Simulation summary

Within PBEsol, Zr8N7 [C2/m] is found to have a surface energy of the lowest termination of the easiest face of 1.61 J/m² and a work function of the lowest termination of the easiest face of 2.81 eV.
Within r²SCAN, MnCoSn4 [I422] is found to have a surface energy of the lowest termination of the easiest face of 0.51 J/m² and a work function of the lowest termination of the easiest face of 4.40 eV.
Within r²SCAN, Ti4GaC2 [Cmcm] is found to have a surface energy of the lowest termination of the easiest face of 1.92 J/m² and a work function of the lowest termination of the easiest face of 4.12 eV.
Within r²SCAN, PdAsTe [P213] is found to have a surface energy of the lowest termination of the easiest face of 0.42 J/m².